Ru in place of W at the WSi2(110) (tetragonal) / TaN(0001) (WC-type, Ta-terminated) coincidence interface, 1 solute per 0.71 nm², 4:9 surface unit cell match, twist angle 0.2°, TaN strain 3.1% and 2.3%
functional: r²SCAN
remark: not checked against measurements; an idealized interface, with no sites tried inside the TaN; the host has moments that may be an artifact; the conductor would break within itself first
E_seg at the TaN fracture surface vs. a bulk WSi2 substitutional site (negative = bound): 0.14 eV

alpha-Al2O3, substitutional Tc impurity at the Al site, charge +1, spin 3/2, about C3 symmetry, nucleus: O with 3 Al at 1.86 to 2.01 Å and 1 Tc at 1.96 Å, 1.96 Å from the atom with the most spin, mean of 3 alike
functional: HSE
remark: the sign means little, as η is near 1
oxygen-17 quadrupole coupling constant (QCC): 2.69 MHz
η: 0.93

BaF2(111), reaction Ba* + 2 F* + TMEDA(g) → Ba vacancy + BaF2(TMEDA)(g) (TMEDA = tetramethylethylenediamine) at a top Ba atom (originally bonded to 7 F), 1.48 nm² cell
functional: HSE06-D3(BJ)//r²SCAN+rVV10
remark: not checked against measurements
overall energy of reaction per atom etched: 4.67 eV

lone Ge ad-atom on Ir(100)
functional: transition-state theory on r²SCAN+rVV10
remark: this method missed its lab check on barriers; the prefactor is assumed, and may be tenfold off
adatom-surface atom exchange rate per path at 25 °C: 3.6e-13 s⁻¹
adatom-surface atom exchange rate per path at 100 °C: 3.9e-08 s⁻¹
adatom-surface atom exchange rate per path at 250 °C: 0.022 s⁻¹
adatom-surface atom exchange rate per path at 400 °C: 33 s⁻¹

reaction Zr(N(CH3)2)3(Cp)* → Zr(N(CH3)2)2(Cp)* + N(CH3)2* on Si-terminated ZrSi2(021) (axes c < a < b)
functional: RPBE//rev-vdW-DF2
transition-state energy referenced to the vapour-phase reactant: 0.96 eV

amorphous oxide with a metal composition of In:Ga:Zn = 1:1:2, O atom (neighbours Ga at 1.83 Å (which has 4 O), Zn at 1.89 Å (3 O), In at 2.11 Å (5 O); 3.67 Å from the defect) at an O vacancy (charge +2; the missing O was bonded to 1 In and 2 Zn; nearest metals Zn at 2.0 Å, Zn at 2.4 Å, In at 2.7 Å, Ga at 3.1 Å and Ga at 3.5 Å)
functional: HSE06 on r²SCAN geometries
remark: such values missed their lab check; a learned potential made the glass
¹⁷O QCC (C_Q): 5.61 MHz
quadrupole asymmetry parameter η: 0.39

zincblende Ge0.5Si0.5 (space group F-43m), substitutional Au impurity at the Ge site, ordered model, q = +1
functional: GGA-PBEsol
remark: rough, as its electronic state depends on the k-points; the force constants are rough
Au–Si stretching force constant for the 4 nearest Si neighbors: 6.0 eV/Å²

HfO2, tetragonal, S.G. P42/nmc, cation sites 9.38% Y and 9.38% P, 0 GPa, Hf26Y3P3O64 quasirandom supercell, single configuration
functional: HSE06 on r²SCAN+rVV10 geometries
remark: not checked against measurements; the tetragonal cell is distorted, and is tetragonal only on average
calculated energy band gap (counting any defect levels): 6.0 eV